Calculated properties

At the r²SCAN+D3(BJ) level, NbW2 (Cmmm) shows a volume of 16 Å3/atom.